When the gas-phase reaction TiCl3(OEt) → TiCl2(OEt) + Cl is calculated with a collision-limit estimate on PBE0-D3(BJ) (remark: not checked against measurements), the log10(k∞,max/s⁻¹) at 200 °C is -25.1, the log10(k∞,max/s⁻¹) at 300 °C is -17.7 and the log10(k∞,max/s⁻¹) at 400 °C is -12.5.
When the gas-phase dissociation SnH3(OiPr)⁻ → SnH3⁻ + OiPr is calculated with ωB97M-V//ωB97X-D3(BJ) (remark: not checked against measurements), the energy of dissociation at 0 K is 1.45 eV.